| Compound | Symmetry | Case | Functional | Remark | Solute–vacancy binding enthalpy at 0 K (positive when the pair is bound) [eV] |
|---|---|---|---|---|---|
| RhSi | Pnma | Ni migration by the vacancy mechanism, on Si's site, paired with a vacancy of Si, axes b < a < c | optB86b-vdW on r²SCAN geometries | not checked against measurements | 0.17 |
| IrSi | Pnma | vacancy-mediated migration of platinum, substitutional on the Si site, paired with a Si vacancy, b < a < c setting | DFT (r2SCAN) | not checked against measurements | 0.52 |
| RhAl | Pm-3m | vacancy-mediated migration of yttrium, replacing aluminum, with an aluminum-site vacancy as its partner | RPBE on r²SCAN geometries | not checked against measurements | 0.08 |
| TaN | P-62m | vacancy-mediated migration of zinc, replacing tantalum, with a tantalum-site vacancy as its partner | RPBE on r²SCAN geometries | not checked against measurements; may not be converged with the cell's size | -0.30 |
| RuSi | Pm-3m | vacancy-mediated migration of titanium, replacing silicon, with a silicon-site vacancy as its partner | optB86b-vdW on r²SCAN geometries | not checked against measurements | 0.15 |
| Pd2Si | P-62m | Ni migration by the vacancy mechanism, on Pd's site, paired with a vacancy of Pd | optB86b-vdW on r²SCAN geometries | not checked against measurements | 0.08 |
| MoN | Pnma | vacancy-mediated migration of zirconium, Mo-site substitution plus Mo vacancy, b < c < a cell convention | DFT (r2SCAN) | not checked against measurements; the perfect host can distort, which makes this less sure; a structure wasn't relaxed in its final electronic state | 0.66 |
| Mo3Al | Pm-3n | vacancy-mediated migration of lanthanum, replacing molybdenum, with a molybdenum-site vacancy as its partner | optB86b-vdW on r²SCAN geometries | not checked against measurements | 2.82 |